MnCoFe4Pt2Pd2Ni2 (space group Pm) by HSE06 => calculated E_g 0.00 eV
tetragonal TaNb2Ir (space group P42/mmc), neutral Ir antisite on the Ta site, 32-atom cell by HSE06 => density of electronic states g(E) within roughly 0.4 eV on either side of the Fermi level 0.512 states/eV per atom
MgSc5CuNi5 (space group Cm) by r2SCAN => mass per unit volume 5.399 g/cm^3, average nearest-neighbor distance 2.683 Å, a 14.69 Å, unit-cell parameter b 4.453 Å, unit-cell parameter c 6.294 Å, lattice angle β of the conventional cell 115.1 °
tetragonal MgCu6Si2 (space group P4/mmm), neutral Mg vacancy, 36-atom cell, from the pure elements by r2SCAN => ΔE_f 1.80 eV
trigonal AgMnSe2 (space group P-3m1), neutral Se vacancy, 36-atom cell by HSE06 => M_tot per cell 37.75 μB, largest single-site spin moment (m_max) 4.461 μB
rhombohedral FrCrSe2 (space group R3m), (11-20) surface plane, 3.9 Å film by revTPSS => largest single-site spin moment (m_max) 3.094 μB
tetragonal BaIr2BAs (space group I4mm), (100) surface plane, 9.9 Å film by r2SCAN => calculated E_g 0.00 eV
monoclinic Ga4Al4N7P (space group Cm), neutral P antisite on the Ga site (site 3 of 4), 32-atom cell, from the pure elements by PBEsol => ΔE_f 3.03 eV
tetragonal CrRh (space group P4/mmm), Pd-on-Rh substitution, 1 in 16 by LAK (remark: doubtful: it includes the strain energy of another functional's geometry) => substitution energy E_sub 0.66 eV
orthorhombic CsHg2GaSe4 (space group I222) by PBEsol => lowest zone-center optical phonon frequency (negative if imaginary) 19.20 1/cm
Ga6P3As2Sb (space group Cm), Ge substituting for As (site 2 of 2), 1 in 6 by r2SCAN => a 13.29 Å, unit-cell parameter b 3.954 Å, unit-cell parameter c 11.34 Å, average distance from the dopant site to its 4 nearest neighbors 2.397 Å, lattice volume change on a per-atom basis -0.007 %
MnFe6Co7 (space group P2/m) by PET-OMat-S (machine-learned potential) => G_Hill 82.45 GPa, Young's modulus E in the Hill approximation 212.9 GPa, isotropic Poisson ratio (VRH) 0.291